Formula; System; Theory; Remark; log10 of the site-normalized net reaction rate in s⁻¹ at 150 °C, with competing channels neglected; log10 of the site-normalized net reaction rate in s⁻¹ at 250 °C, with competing channels neglected; log10 of the site-normalized net reaction rate in s⁻¹ at 350 °C, with competing channels neglected
amorphous SiO₂ with 4.1 OH/nm²; "reaction O-H* + Mo(cht)(CO)3 → O-Mo(CO)3(cht·H)* (Mo(cht)(CO)3 = tricarbonyl(cycloheptatriene)molybdenum) at a full inhibitor layer of trimethoxy(propyl)silane (bound by Si(nPr)(OMe)3 + H* → SiC5H13O2* + CH4O; 2.8 per nm²), less one molecule per cell,, cell footprint 1.45 nm², gas pressure set to 10 Pa"; transition-state theory on rev-vdW-DF2//r2SCAN+rVV10; "not checked against measurements; an unconfirmed saddle; one patch of a glass that a learned potential made; the product can fall back, so it assumes a further step that takes 1 s; the slab has a lower form; with estimated vibrations"; -13.2; -13.4; -13.5